Calculated properties

GGA-PBE gives ZrWO4 [Pc] a cell volume per atom of 11.3 A^3/atom.

LAK predicts that NaLiTaNbO6 [R3] has a conduction-band effective mass of 1.29 m₀.

GGA-PBEsol predicts that a neutral vacancy on the aluminum sublattice (VAl) (site 2 of 3) in In2GaAl3N6 [Cm] (36-atom cell) has an average nearest-neighbor outward relaxation at the defect site of 0.287 angstrom and a maximum host-atom displacement Δr_max of 0.331 angstrom.

DFT-LDA gives In3P2As(11-20) surface [P3m1] (8.5 Å film) an electron affinity χ of 4.29 eV.

GGA-PBE gives a sheet of Al3InGa2TeSe5 (remark: doubtful) an IP of 5.90 eV.

GGA-PBE gives Mg3Zn3SSe5 [Cm] an E_form of -0.97 eV per atom.

HSE gives a two-dimensional structure of germanium selenide (GeSe) a calculated band-gap energy of 1.20 eV.

DFT-LDA predicts that CoNiB2(010) surface [Amm2] (5.8 Å film) has a work function of 5.10 eV.

PBE+D3 gives a neutral Te vacancy (site 2 of 2) in In4Te2SeS [P3m1] (32-atom cell, from the pure elements) (remark: doubtful: it includes the strain energy of another functional's geometry) an E_form of 1.60 eV.

GGA-PBEsol gives the (100) surface of HfO2 [P42/nmc] (5.3 Å film) a ⟨dNN⟩ of 2.064 angstrom, a film thickness (nucleus to nucleus) of 3.692 angstrom and a shortest interatomic distance of 2.026 angstrom.

HSE06@PBE predicts that the (110) surface of zinc-blende CdSe [F-43m] (13.2 Å film) has an electron affinity χ of 4.44 eV. Experimentally, CdSe (P63mc) has an electron affinity of 4.95 eV (approximate value).

GGA-PBE predicts that VN [P63mc] has an electronic DOS in a window of about ±0.2 eV centered on the Fermi energy of 0.464 states/eV per atom and an average Fermi velocity of 2.255 10⁵ m/s.

vdW-DF2 gives oxygen-site nitrogen (NO) (site 1 of 5) in Y2GeSiO7 [Cm] (1 in 21) (remark: doubtful: it includes the strain energy of another functional's geometry) a substitutional energy of 4.56 eV.

GGA-PBE predicts that silicon-site indium (InSi) (site 1 of 2) in BaSrSi4 [P-3m1] (1 in 16) has a unit cell dimension a of 4.090 angstrom, a lattice parameter c of 10.43 angstrom, a ⟨d⟩ from the doped site to its 3 NNs of 2.587 angstrom and a per-atom volume change ΔV/V0 of 2.583 %.

PET-MAD-S 1.6 (machine-learned potential) predicts that the (110) surface of SnGeTe2 [P4/mmm] (15.3 Å film) has a surface formation energy of 0.20 J/m².

GGA-PBE gives RuNiGeSi [P21] a cell volume per atom of 13.1 A^3/atom.